Simulation summary

CrTaO4 (Cmcm) by r²SCAN -> highest spin moment of any atom 2.862 μB
CrFeO3 (R-3, rhombohedral) by RPBE -> highest spin moment of any atom 3.869 μB